Simulation summary

Formula & Space group & Case & Theory & Result \\
\hline
GdCoGa2 & Cmmm & - & DFT (r2SCAN) & mean phonon frequency (Gd) 89 cm-1; mean phonon frequency (Co) 184 cm-1; mean phonon frequency (Ga) 160 cm-1 \\
BaMn2(PO4)2 & R-3 & - & r2SCAN+U and HSE06 & highest polar longitudinal frequency 1175 cm-1 \\
Sc$_{7}$CoCl$_{12}$ & R-3, No. 148 & hole carriers & HSE06 + spin-orbit coupling & highest power factor over relaxation time (300 K) 15 ×10¹⁰ W/(m K² s); highest power factor over relaxation time (600 K) 16 ×10¹⁰ W/(m K² s); highest power factor over relaxation time (900 K) 16 ×10¹⁰ W/(m K² s) \\
ZnLaCsTe$_{3}$ & Cmcm, No. 63 & calculated at 300 K & r2SCAN+rVV10 & median free path (heat carriers) 12 nm; median speed (heat carriers) 1.3 km/s; median lifetime (heat carriers) 9.4 ps \\